Simulation summary

Q: What does r2SCAN + T-matrix and Boltzmann transport give for a substitutional H impurity at the O site (HO) in bixbyite In2O3 in Ia-3, no. 206 (defect charge +1, concentration 1e20 cm⁻³, carrier-phonon scattering not included) (remark: this method missed its lab check on dopants that give free carriers; the defect's scattering is probably a little low; rough, as an atom is too loosely held to be harmonic)?
A: The mean phonon-defect scattering rate from the force-constant change alone (0.5 THz) is 0.12 ns⁻¹, the mean phonon-defect scattering rate from the force-constant change alone (1 THz) is 2.8 ns⁻¹, the mean phonon-defect scattering rate from the force-constant change alone (1.5 THz) is 42 ns⁻¹, the mean phonon-defect scattering rate from the force-constant change alone (2 THz) is 76 ns⁻¹, the mean phonon-defect scattering rate from the force-constant change alone (3 THz) is 48 ns⁻¹ and the mean phonon-defect scattering rate from the force-constant change alone (4 THz) is 57 ns⁻¹.

Task: estimate the HSE06 (partly with r2SCAN force constants) + T-matrix and Boltzmann transport result for a Fe interstitial defect (Fe_i) in 4H-SiC in P63mc, no. 186 (4H polytype, neutral charge state, 2 unpaired electrons, defect concentration 1 × 10²⁰ cm⁻³) (remark: the same calculation in r2SCAN missed its lab check; leaves out scattering by the defect's spin or reorientation; from a small supercell, whose images affect the defect strongly).
Answer: mean phonon-defect scattering rate from the force-constant change alone (2 THz) 0.32 ns⁻¹, mean phonon-defect scattering rate from the force-constant change alone (3 THz) 2.4 ns⁻¹, mean phonon-defect scattering rate from the force-constant change alone (4 THz) 18 ns⁻¹, mean phonon-defect scattering rate from the force-constant change alone (6 THz) 88 ns⁻¹, mean phonon-defect scattering rate from the force-constant change alone (8 THz) 130 ns⁻¹ and mean phonon-defect scattering rate from the force-constant change alone (12 THz) 130 ns⁻¹

Q: What does HSE06 (partly with r2SCAN force constants) + T-matrix and Boltzmann transport give for a substitutional C impurity at the Ga site (CGa) in beta-Ga2O3 in C2/m, no. 12 (tetrahedral Ga site, +1 charge state, off-center C, free-carrier scattering neglected, defect concentration 1 × 10²⁰ cm⁻³) (remark: the same calculation in r2SCAN missed its lab check on dopants that give free carriers; the defect's scattering is probably a little low)?
A: The mean phonon-defect scattering rate from the force-constant change alone (1.5 THz) is 4.4 ns⁻¹, the mean phonon-defect scattering rate from the force-constant change alone (2 THz) is 15 ns⁻¹, the mean phonon-defect scattering rate from the force-constant change alone (3 THz) is 100 ns⁻¹, the mean phonon-defect scattering rate from the force-constant change alone (4 THz) is 97 ns⁻¹ and the mean phonon-defect scattering rate from the force-constant change alone (6 THz) is 120 ns⁻¹.

Task: estimate the PBEsol (partly with r2SCAN force constants) + T-matrix and Boltzmann transport result for a Mg interstitial defect (Mg_i) in zincblende InP in F-43m, no. 216 (defect charge +2, concentration 1e20 cm⁻³, carrier-phonon scattering not included) (remark: the same calculation in r2SCAN missed its lab check on dopants that give free carriers; the defect's scattering is probably a little low).
Answer: mean phonon-defect scattering rate from the force-constant change alone (0.5 THz) 0.019 ns⁻¹, mean phonon-defect scattering rate from the force-constant change alone (1 THz) 0.71 ns⁻¹, mean phonon-defect scattering rate from the force-constant change alone (1.5 THz) 20 ns⁻¹, mean phonon-defect scattering rate from the force-constant change alone (2 THz) 72 ns⁻¹ and mean phonon-defect scattering rate from the force-constant change alone (3 THz) 30 ns⁻¹

Q: What does PBEsol (partly with r2SCAN force constants) + T-matrix and Boltzmann transport give for a H interstitial defect (H_i) in wurtzite ZnO (defect charge +1, concentration 1e20 cm⁻³, carrier-phonon scattering not included) (remark: the same calculation in r2SCAN missed its lab check on dopants that give free carriers; the defect's scattering is probably a little low; rough, as an atom is too loosely held to be harmonic)?
A: The mean phonon-defect scattering rate from the force-constant change alone (1.5 THz) is 120 ns⁻¹, the mean phonon-defect scattering rate from the force-constant change alone (2 THz) is 75 ns⁻¹, the mean phonon-defect scattering rate from the force-constant change alone (3 THz) is 54 ns⁻¹ and the mean phonon-defect scattering rate from the force-constant change alone (4 THz) is 48 ns⁻¹.

Task: estimate the r2SCAN + T-matrix and Boltzmann transport result for a Fe interstitial defect (Fe_i) in zincblende GaAs (charge state +1, 3 unpaired electrons, free-carrier scattering neglected, defect concentration 1 × 10²⁰ cm⁻³) (remark: this method missed its lab check on dopants that give free carriers; the defect's scattering is probably a little low; leaves out scattering by the defect's spin or reorientation).
Answer: mean phonon-defect scattering rate from the force-constant change alone (0.5 THz) 0.054 ns⁻¹, mean phonon-defect scattering rate from the force-constant change alone (1 THz) 1.6 ns⁻¹, mean phonon-defect scattering rate from the force-constant change alone (1.5 THz) 50 ns⁻¹, mean phonon-defect scattering rate from the force-constant change alone (2 THz) 53 ns⁻¹, mean phonon-defect scattering rate from the force-constant change alone (3 THz) 30 ns⁻¹ and mean phonon-defect scattering rate from the force-constant change alone (4 THz) 22 ns⁻¹

Task: estimate the PBEsol (partly with r2SCAN force constants) + T-matrix and Boltzmann transport result for a substitutional Pt impurity at the Si site (PtSi) in zincblende GeSi (modeled as ordered, uncharged defects at 1E20/cm³) (remark: the same calculation in r2SCAN missed its lab check; rough, as its electronic state depends on the k-points; the real, disordered material conducts heat much less well; rough, as an atom is too loosely held to be harmonic; the force constants are rough).
Answer: mean phonon-defect scattering rate from the force-constant change alone (0.5 THz) 47 ns⁻¹, mean phonon-defect scattering rate from the force-constant change alone (1 THz) 30 ns⁻¹, mean phonon-defect scattering rate from the force-constant change alone (1.5 THz) 26 ns⁻¹, mean phonon-defect scattering rate from the force-constant change alone (2 THz) 33 ns⁻¹, mean phonon-defect scattering rate from the force-constant change alone (3 THz) 85 ns⁻¹ and mean phonon-defect scattering rate from the force-constant change alone (4 THz) 79 ns⁻¹

Q: What does PBEsol (partly with r2SCAN force constants) + T-matrix and Boltzmann transport give for a Li interstitial defect (Li_i) in cubic BAs in F-43m, no. 216 (defect charge +1, concentration 1e20 cm⁻³, carrier-phonon scattering not included) (remark: the same calculation in r2SCAN missed its lab check on dopants that give free carriers)?
A: The mean phonon-defect scattering rate from the force-constant change alone (1.5 THz) is 0.035 ns⁻¹, the mean phonon-defect scattering rate from the force-constant change alone (2 THz) is 0.12 ns⁻¹, the mean phonon-defect scattering rate from the force-constant change alone (3 THz) is 0.87 ns⁻¹, the mean phonon-defect scattering rate from the force-constant change alone (4 THz) is 7.8 ns⁻¹, the mean phonon-defect scattering rate from the force-constant change alone (6 THz) is 35 ns⁻¹ and the mean phonon-defect scattering rate from the force-constant change alone (8 THz) is 36 ns⁻¹.

Task: estimate the HSE06 (partly with r2SCAN force constants) + T-matrix and Boltzmann transport result for a substitutional B impurity at the Ga site (BGa) in rhombohedral ZnInGaO4 in R3m, no. 160 (modeled as ordered, uncharged defects at 1E20/cm³) (remark: the same calculation in r2SCAN missed its lab check; the real, disordered material conducts heat much less well).
Answer: mean phonon-defect scattering rate from the force-constant change alone (0.5 THz) 0.021 ns⁻¹, mean phonon-defect scattering rate from the force-constant change alone (1 THz) 0.25 ns⁻¹, mean phonon-defect scattering rate from the force-constant change alone (1.5 THz) 1.3 ns⁻¹, mean phonon-defect scattering rate from the force-constant change alone (2 THz) 6.7 ns⁻¹, mean phonon-defect scattering rate from the force-constant change alone (3 THz) 58 ns⁻¹ and mean phonon-defect scattering rate from the force-constant change alone (4 THz) 75 ns⁻¹

Task: estimate the PBEsol (partly with r2SCAN force constants) + T-matrix and Boltzmann transport result for a substitutional H impurity at the O site (HO) in sapphire (Al2O3) (1E20 defects/cm3 of charge -1, H shifted off its lattice site (interstitial-like, adjacent vacancy), phonon scattering by carriers not included) (remark: the same calculation in r2SCAN missed its lab check on dopants that give free carriers; the defect's scattering is probably a little low).
Answer: mean phonon-defect scattering rate from the force-constant change alone (2 THz) 1.7 ns⁻¹, mean phonon-defect scattering rate from the force-constant change alone (3 THz) 21 ns⁻¹, mean phonon-defect scattering rate from the force-constant change alone (4 THz) 98 ns⁻¹, mean phonon-defect scattering rate from the force-constant change alone (6 THz) 180 ns⁻¹, mean phonon-defect scattering rate from the force-constant change alone (8 THz) 140 ns⁻¹ and mean phonon-defect scattering rate from the force-constant change alone (12 THz) 150 ns⁻¹

Q: What does PBEsol (partly with r2SCAN force constants) + T-matrix and Boltzmann transport give for an O interstitial defect (O_i) in 3C-GaP (defect charge -2, concentration 1e20 cm⁻³, carrier-phonon scattering not included) (remark: the same calculation in r2SCAN missed its lab check on dopants that give free carriers; the defect's scattering is probably a little low)?
A: The mean phonon-defect scattering rate from the force-constant change alone (0.5 THz) is 0.028 ns⁻¹, the mean phonon-defect scattering rate from the force-constant change alone (1 THz) is 0.52 ns⁻¹, the mean phonon-defect scattering rate from the force-constant change alone (1.5 THz) is 3.6 ns⁻¹, the mean phonon-defect scattering rate from the force-constant change alone (2 THz) is 25 ns⁻¹ and the mean phonon-defect scattering rate from the force-constant change alone (3 THz) is 85 ns⁻¹.

Task: estimate the HSE06 (partly with r2SCAN force constants) + T-matrix and Boltzmann transport result for a substitutional Al impurity at the B site (AlB) in cubic BN in F-43m, no. 216 (charge q = 0, n_def = 1×10²⁰ cm⁻³) (remark: the same calculation in r2SCAN missed its lab check).
Answer: mean phonon-defect scattering rate from the force-constant change alone (3 THz) 0.054 ns⁻¹, mean phonon-defect scattering rate from the force-constant change alone (4 THz) 0.18 ns⁻¹, mean phonon-defect scattering rate from the force-constant change alone (6 THz) 1.0 ns⁻¹, mean phonon-defect scattering rate from the force-constant change alone (8 THz) 4.2 ns⁻¹, mean phonon-defect scattering rate from the force-constant change alone (12 THz) 50 ns⁻¹ and mean phonon-defect scattering rate from the force-constant change alone (16 THz) 100 ns⁻¹